Simulation summary

[r²SCAN] HgZn5S4Se2 in P1, no. 1, Cd atom occupying a Zn lattice site (CdZn) (site 1 of 5), 1 in 10 (remark: doubtful: it includes the strain energy of another functional's geometry): ΔE_sub = 0.41 eV
[HSE06+D3] InBr3 in C2/m, no. 12, isolated sheet, 3 layers: average nearest-neighbor distance = 2.689 Å, out-of-plane distance between the outermost atoms = 16.23 Å, mean interlayer spacing ⟨d⟩ = 6.563 Å
[HSE06] Na2TlInS4 in P2/m, no. 10, As atom occupying a S lattice site (AsS) (next to 2 In, 3 Na and 1 Tl), 1 in 16: ΔE_sub = 2.62 eV
[HSE06] MgGaAlSe2STe in P1, no. 1: crystal density = 3.956 g/cc, average nearest-neighbor distance = 2.387 Å, unit-cell parameter a = 5.726 Å, b-axis lattice constant = 5.951 Å, lattice parameter c = 6.692 Å, average distance between Se and its 3 nearest neighbours = 2.471 Å
[r²SCAN] Nb2AsP (010) in Imm2, no. 44, 15.3 Å film: average nearest-neighbor distance = 2.534 Å, separation of the film's two opposite outermost atomic planes = 13.86 Å, shortest interatomic distance = 2.361 Å
[LDA] Ni5SbGe2S8 in I-4m2, far pair: DOS within ~0.4 eV of EF = 0.679 states/eV per atom
[rev-vdW-DF2] PtNi3CuAl3 in P4mm, no. 99, Ag atom occupying a Pt lattice site (AgPt), 1 in 4: DOS within ~0.4 eV of EF = 0.408 states/eV per atom
[TASK] Zr5Si2As in Fmmm, no. 69, neutral As vacancy (VAs), 32-atom cell: DOS within ~0.4 eV of EF = 0.782 states/eV per atom
[r2SCAN+SOC] L10 AuCu in P4/mmm: DOS within ~0.2 eV of EF = 0.297 states/eV per atom
[r²SCAN] ZrWMoN2 (010) in Cc, no. 9, 5.2 Å film: DOS within ~0.2 eV of EF = 0.403 states/eV per atom
[r²SCAN] CaCuBi (010) in Pnma, no. 62, 4.6 Å film: computed band gap = 0.46 eV
[r²SCAN] TiMoSi in P-62m, no. 189: unit-cell parameter a = 6.903 Å, lattice parameter c = 3.270 Å, crystal density = 6.345 g/cc, average nearest-neighbor distance = 2.556 Å, shortest interatomic distance = 2.452 Å
[r²SCAN] Ti3TaAl2C2 (11-20) in P3m1, no. 156, 6.1 Å film: computed band gap = 0.00 eV
[LDA] InSnBi (110) in F-43m, no. 216, 12.9 Å film (remark: doubtful: it includes the strain energy of another functional's geometry): surface energy γ = 0.43 J/m^2
[SG4] Ti3WAl2 in P4/mmm, no. 123, neutral interstitial He atom (He_i), 24-atom cell, from the pure elements (remark: doubtful: it includes the strain energy of another functional's geometry): formation energy = 3.38 eV
[HSEsol] Ni3Sn2Sb in Cmcm, (110) surface, 5.9 Å film: work function = 4.50 eV
[GGA-PBEsol] Zr2PdGe2 in P4/mbm, no. 127: DOS within ~0.4 eV of EF = 0.471 states/eV per atom
[GGA-PBEsol] Ag4TeO5 (100) in I4/m, no. 87, 12.4 Å film: DOS within ~0.2 eV of EF = 0.495 states/eV per atom
[HSE06] Co5Cu in P-6m2, no. 187 (remark: doubtful: it includes the strain energy of another functional's geometry): E_f = 0.03 eV/atom
[HISS] Ir3PtGa4 (110) in P4/mmm, no. 123, 8.2 Å film: work function = 5.08 eV
[r2SCAN+SOC] ZrMo3C2N2 in C2/m, (010) surface, 7.4 Å film: computed band gap = 0.00 eV
[HSE06] TiPtSi in Pnma, no. 62, neutral interstitial C atom (C_i), 24-atom cell: computed HOMO-LUMO energy gap ΔEHL = 0.000 eV
[r²SCAN] CaMgGa2Al (100) in I-4m2, no. 119, 10.6 Å film: work function = 3.96 eV
[LDA] YBO2Se in Cmc21: computed direct band gap = 2.644 eV